Calculated properties

crystal  functional  remark  E_b (most stable site, vs. free atom, positive when bound) [eV]  ΔE_trap at the deepest site (relative to a pristine-sheet adatom, negative if trapped) [eV]
one Si atom on free-standing graphene with a V_6 pore whose 6 edge carbons are each capped by one F  HSE06-D3(BJ) on r²SCAN+rVV10 geometries  barely checked against measurements; a lower state that displaces an atom of the sheet isn't counted  1.41  -0.87